Computed values

An added Hf atom in tetragonal Al3 Hf1 (#139) (on the Al sublattice, displacing the host Al, D0_22 type) was studied in r2SCAN + dilute-defect thermodynamics (remark: not checked against measurements; may not be converged with the cell's size), where its effective energy of formation of the defect at low temperature, stoichiometric crystal equals 1.99 eV.